dissociation of gaseous CuCl(N2) into CuCl and N2 by PBE0-D3(BJ)//ωB97X-D3(BJ) (remark: not checked against measurements) → ΔE_diss(0 K) 1.11 eV
splitting of a free InOCl molecule into neutral InCl and O fragments by PBE0-D3(BJ)//ωB97X-D3(BJ) (remark: not checked against measurements) → ΔE_diss(0 K) 2.07 eV
splitting of a free SiHCl2 molecule into neutral SiCl2 and H fragments by r²SCAN-D4//ωB97X-D3(BJ) (remark: not checked against measurements) → ΔE_diss(0 K) 2.21 eV
gas-phase dissociation MoO(OMe) → MoO + OCH3 by PBE0-D3(BJ)//ωB97X-D3(BJ) (remark: not checked against measurements) → ΔE_diss(0 K) 4.33 eV
gas-phase dissociation THF → C4H7O (SMILES [CH]1CCCO1) + H, parent molecule: tetrahydrofuran by PBE0-D3(BJ)//ωB97X-D3(BJ) (remark: not checked against measurements) → ΔE_diss(0 K) 3.76 eV
gas-phase dissociation SiMe3(O2CH) → SiMe3 + O2CH by B2GP-PLYP-D3(BJ)//ωB97X-D3(BJ) (remark: not checked against measurements) → ΔE_diss(0 K) 5.51 eV
gas-phase dissociation ZnMe(dmae) → ZnMe + dmae, dmae: 2-dimethylaminoethoxo by ωB97M-V//ωB97X-D3(BJ) (remark: not checked against measurements) → ΔE_diss(0 K) 4.20 eV
gas-phase dissociation InCl(OMe) → InCl + OCH3 by CCSD(T)//ωB97X-D3(BJ) (remark: not checked against measurements) → ΔE_diss(0 K) 1.03 eV
gas-phase dissociation GeHEt → GeEt + H by r²SCAN-D4//ωB97X-D3(BJ) (remark: not checked against measurements) → ΔE_diss(0 K) 2.83 eV
gas-phase dissociation NEtMe2 → CH2NMe2 + CH3, parent molecule: ethyldimethylamine by B2GP-PLYP-D3(BJ)//ωB97X-D3(BJ) (remark: not checked against measurements) → ΔE_diss(0 K) 3.29 eV
splitting of a free AlOF2 molecule into neutral AlOF and F fragments by B2GP-PLYP-D3(BJ)//ωB97X-D3(BJ) (remark: not checked against measurements) → ΔE_diss(0 K) 4.85 eV
gas-phase dissociation SiH2(NHtBu)2 → SiH2(NHtBu) + NHtBu by r²SCAN-D4//ωB97X-D3(BJ) (remark: not checked against measurements) → ΔE_diss(0 K) 3.94 eV
the gas-phase dissociation Nb(O)H2 → NbH2 + O by r²SCAN-D4//ωB97X-D3(BJ) (remark: not checked against measurements) → ΔE_diss(0 K) 7.83 eV
gas-phase dissociation BH2(tBu) → BH(tBu) + H by PBE0-D3(BJ)//ωB97X-D3(BJ) (remark: not checked against measurements) → ΔE_diss(0 K) 4.27 eV
gas-phase dissociation GeHEt3 → GeHEt2 + C2H5 by r²SCAN-D4//ωB97X-D3(BJ) (remark: not checked against measurements) → ΔE_diss(0 K) 2.93 eV
splitting of a free InHFCl molecule into neutral InHF and Cl fragments by PBE0-D3(BJ)//ωB97X-D3(BJ) (remark: not checked against measurements) → ΔE_diss(0 K) 3.84 eV
splitting of a free CHF2Cl molecule into neutral CHFCl and F fragments by r²SCAN-D4//ωB97X-D3(BJ) (remark: not checked against measurements) → ΔE_diss(0 K) 4.90 eV
gas-phase dissociation SiCpH3 → SiCpH2 + H by B2GP-PLYP-D3(BJ)//ωB97X-D3(BJ) (remark: not checked against measurements) → ΔE_diss(0 K) 3.82 eV
splitting of a free YCl3(NH3) molecule into neutral YCl2(NH3) and Cl fragments by CCSD(T)//ωB97X-D3(BJ) (remark: not checked against measurements) → ΔE_diss(0 K) 5.69 eV
gas-phase dissociation Rh(dmae)2 → Rh(dmae) + dmae, dmae: 2-dimethylaminoethoxo by PBE0-D3(BJ)//ωB97X-D3(BJ) (remark: not checked against measurements; a ground state's spin is unsure) → ΔE_diss(0 K) 4.67 eV
gas-phase dissociation SiHMe(OEt) → SiHMe + OEt by CCSD(T)//ωB97X-D3(BJ) (remark: not checked against measurements; a structure keeps a stray imaginary mode) → ΔE_diss(0 K) 3.77 eV
gas-phase dissociation SiHEt2 → SiHEt + C2H5 by B2GP-PLYP-D3(BJ)//ωB97X-D3(BJ) (remark: not checked against measurements) → ΔE_diss(0 K) 2.61 eV
splitting of a free C2F molecule into neutral CF and C fragments, parent molecule: fluoroethynyl radical by CCSD(T)//ωB97X-D3(BJ) (remark: not checked against measurements) → ΔE_diss(0 K) 5.11 eV
the gas-phase dissociation Co(CO)(NO)(N2) → Co(NO)(N2) + CO by PBE0-D3(BJ)//ωB97X-D3(BJ) (remark: not checked against measurements) → ΔE_diss(0 K) 1.50 eV